DFT results

At the rev-vdW-DF2 level, Ir(CH2CHCHCH2)Cp adsorbed on Ir(211) precovered with 5.5 H per nm² (simulation cell of 1.82 nm² in the surface plane) (remark: this method missed its lab check on clean surfaces) shows a formation energy (against Ir(CH2CHCHCH2)Cp(g)) of -3.32 eV and a change in adsorbate binding energy from the clean surface (positive = weakened, negative = strengthened) of 1.14 eV. At the RPBE//rev-vdW-DF2 level, NH2NH adsorbed on Ru(10-15) already carrying 8.9 NH adsorbates per square nanometre (simulation cell of 1.35 nm² in the surface plane) (remark: the same calculation in rev-vdW-DF2 missed its lab check on clean surfaces) shows an E_form using NH3 gas and H2 gas as references of 2.62 eV and a change in adsorbate binding energy from the clean surface (positive = weakened, negative = strengthened) of 1.67 eV.